DFT results

When the etch step (*O)Si(OH)3 + H3PO4(g) → *OH + Si(OH)3(OPO(OH)2)(g) (H3PO4 breaking the last Si-O back bond; once the site has reacted with 2 H2O) on α-cristobalite SiO2(101) surface with 4.9 single silanols/nm² (cell area 1.63 nm²) is calculated with transition-state theory on HSE06-D3(BJ)//r²SCAN+rVV10 (remark: r2SCAN+rVV10 missed its lab check on barriers), the log10 of the rate of crossing the barrier in s⁻¹ (from the gas at 1 Torr, per free site, 250 °C) is -7.1, the log10 of the rate of crossing the barrier in s⁻¹ (from the gas at 1 Torr, per free site, 600 °C) is -4.6, the log10 of the rate constant of crossing the barrier in s⁻¹ (from the adsorbed state, 25 °C) is -20.9, the log10 of the rate constant of crossing the barrier in s⁻¹ (from the adsorbed state, 250 °C) is -6.7 and the log10 of the rate constant of crossing the barrier in s⁻¹ (from the adsorbed state, 600 °C) is 0.8.
We ran transition-state theory on r²SCAN+rVV10 on the reaction SiH4(g) + Cl* → H* + SiH3Cl(g) (exchange with a surface group; the two bonds swap partners) at a surface Si atom on Si(110):Cl (1.25 nm² supercell) (remark: not checked against measurements; includes the strain of a crowded layer) and found that its log10 of the rate of crossing the barrier in s⁻¹ (from the gas at 1 Torr, per free site, 400 °C) is -14.3, its log10 of the rate of crossing the barrier in s⁻¹ (from the gas at 1 Torr, per free site, 600 °C) is -10.4, its log10 of the rate of crossing the barrier in s⁻¹ (from the gas at 1 Torr, per free site, 800 °C) is -8.0 and its log10 of the rate of crossing the barrier in s⁻¹ (from the gas at 1 Torr, per free site, 1000 °C) is -6.2.
We ran transition-state theory on HSE06-D3(BJ)//r²SCAN+rVV10 on the reaction O-Hf(C5H5)(NMe2)2* + H2O → O-Hf(C5H5)(NMe2)(OH)* + HNMe2 (co-reactant's ligand exchange; following O-H* + HfCp(NMe2)3 → O-Hf(C5H5)(NMe2)2* + HNMe2; the grafted Hf is bonded to two O of the surface) on hydroxylated monoclinic-phase HfO2 (-111), OH site density 2.3 per nm² terminal plus 2.3 per nm² bridging (1.31 nm² supercell) (remark: r2SCAN+rVV10 missed its lab check on barriers; a higher saddle may lie on the way; the barrier may be largely the molecule's release from another site) and found that its log10 of the rate of crossing the barrier in s⁻¹ (from the gas at 1 Torr, per free site, 300 °C) is -6.4, its log10 of the rate of crossing the barrier in s⁻¹ (from the gas at 1 Torr, per free site, 400 °C) is -5.2, its log10 of the rate constant of crossing the barrier in s⁻¹ (from the adsorbed state, 100 °C) is -15.1, its log10 of the rate constant of crossing the barrier in s⁻¹ (from the adsorbed state, 200 °C) is -9.2, its log10 of the rate constant of crossing the barrier in s⁻¹ (from the adsorbed state, 300 °C) is -5.4 and its log10 of the rate constant of crossing the barrier in s⁻¹ (from the adsorbed state, 400 °C) is -2.7.
We ran transition-state theory on RPBE//r²SCAN+rVV10 on the reaction GeH4(g) + Cl* → H* + GeH3Cl(g) (exchange with a surface group; the two bonds swap partners) at a surface Ge atom next to Ge on chlorine-passivated silicon (001) surface with 2×1 periodicity (2.36 nm² supercell) (remark: not checked against measurements) and found that its log10 of the rate of crossing the barrier in s⁻¹ (from the gas at 1 Torr, per free site, 400 °C) is -13.1, its log10 of the rate of crossing the barrier in s⁻¹ (from the gas at 1 Torr, per free site, 600 °C) is -9.4, its log10 of the rate of crossing the barrier in s⁻¹ (from the gas at 1 Torr, per free site, 800 °C) is -7.0 and its log10 of the rate of crossing the barrier in s⁻¹ (from the gas at 1 Torr, per free site, 1000 °C) is -5.4.
When the etch step (*Ge)2(*GeCl)GeCl + H2O(g) → (*Ge)2(*GeCl)Ge(OH) + HCl(g) (H2O replacing Cl) on Ge(100)(2×1) with two Cl atoms per dimer (one on each Ge) (cell area 1.28 nm²) is calculated with transition-state theory on r²SCAN+rVV10 (remark: this method missed its lab check on barriers; the products lie above the transition state), the log10 of the rate of crossing the barrier in s⁻¹ (from the gas at 1 Torr, per free site, 25 °C) is -3.6, the log10 of the rate of crossing the barrier in s⁻¹ (from the gas at 1 Torr, per free site, 250 °C) is -1.3, the log10 of the rate of crossing the barrier in s⁻¹ (from the gas at 1 Torr, per free site, 600 °C) is 0.0, the log10 of the rate constant of crossing the barrier in s⁻¹ (from the adsorbed state, 25 °C) is -2.4, the log10 of the rate constant of crossing the barrier in s⁻¹ (from the adsorbed state, 250 °C) is 3.7 and the log10 of the rate constant of crossing the barrier in s⁻¹ (from the adsorbed state, 600 °C) is 7.0.
When the etch step (*N)2(*NH)SiF + CHF3(g) → (*N)2SiF2···*NH(CHF2) (CHF3 adding across the Si-N back bond (to *NH)) on β-phase Si3N4 (0001) surface functionalized with fluorine at 6.0 atoms/nm² and NH at 6.0 groups/nm² (cell area 1.50 nm²) is calculated with transition-state theory on rev-vdW-DF2//r²SCAN+rVV10 (remark: r2SCAN+rVV10 missed its lab check on barriers), the log10 of the rate of crossing the barrier in s⁻¹ (from the gas at 1 Torr, per free site, 25 °C) is -56.9, the log10 of the rate of crossing the barrier in s⁻¹ (from the gas at 1 Torr, per free site, 250 °C) is -32.4, the log10 of the rate of crossing the barrier in s⁻¹ (from the gas at 1 Torr, per free site, 600 °C) is -19.2, the log10 of the rate constant of crossing the barrier in s⁻¹ (from the adsorbed state, 25 °C) is -49.1 and the log10 of the rate constant of crossing the barrier in s⁻¹ (from the adsorbed state, 250 °C) is -23.5.